Calculated properties

Compound, Space group, System, Functional, Result, experimental value
tetragonal ordered In0.5Al0.5P, "P-4m2, no. 115", +2% strain applied along the [001] axis, PBEsol, mean atomic volume 23 Å^3/atom, -
CaF2-type platinum dialuminide, -, +2% strain applied along the [111] axis, HSE06, computed band gap 0.0 eV, "unstrained PtAl2 (Fm-3m): band gap = 0 eV (a metal, no gap)"